DFT results

orthorhombic SrSn(111) on top of tetragonal NiSi3P4(100), coincidence cell 2; r2SCAN+rVV10; shortest distance across 2.55 Å; interface dipole -1.79 eV
C49 ZrSi2(010) on top of tetragonal Sr4As2O(001); r2SCAN+rVV10; shortest distance across 2.57 Å
P63mc Ru7B3(0001) on Pnma ThSe2(001); r2SCAN+rVV10; shortest distance across 2.44 Å; interface dipole 0.613 eV
Pm-3m LuMg(110) on P63/mmc SrIn2P2(0001), fit 2; r2SCAN+rVV10; shortest distance across 2.76 Å; interface dipole -0.470 eV
Pm-3m TiRe(110) on Fd-3m La2Hf2O7(110); r2SCAN+rVV10; shortest distance across 1.98 Å; interface dipole 2.02 eV
face-centered cubic Au(110) on top of rhombohedral KNdS2(10-14); r2SCAN+rVV10; shortest distance across 2.44 Å; interface dipole 1.73 eV
rhombohedral KTbS2(10-14) on top of trigonal SiO2(10-10); r2SCAN+rVV10; shortest distance across 2.10 Å; interface dipole -1.77 eV
orthorhombic Ag3Sn(001) on top of orthorhombic SrCaGe(101); r2SCAN+rVV10; shortest distance across 2.74 Å; interface dipole 2.12 eV
6H SiC(10-10) on top of tetragonal Ba2SnO4(001); r2SCAN+rVV10; shortest distance across 1.61 Å
Pm-3m ScRh3(100) on Cmcm SnSe(010); r2SCAN+rVV10; shortest distance across 2.40 Å; interface dipole 1.15 eV
rhombohedral RbPrSe2(10-14) on top of cuprite Cu2O(110); r2SCAN+rVV10; shortest distance across 2.21 Å; interface dipole -0.473 eV
Fm-3m Ir(100) on C2/m Ga2O3(100); r2SCAN+rVV10; shortest distance across 2.29 Å; interface dipole 1.00 eV
orthorhombic Pd2B(010) on top of stannite-type Cu2CdGeTe4(001); r2SCAN+rVV10; shortest distance across 2.03 Å; interface dipole -0.0107 eV
cubic Fe3O4(110) on top of tetragonal MnF2(100); r2SCAN+rVV10; shortest distance across 1.97 Å; interface dipole -0.0885 eV
Fm-3m ErSb(100) on Fd-3m Ge(110), fit 2; r2SCAN+rVV10; shortest distance across 2.70 Å; interface dipole -0.438 eV
body-centered cubic Ta(110) on top of rhombohedral YOF(0001); r2SCAN+rVV10; shortest distance across 2.17 Å; interface dipole 1.71 eV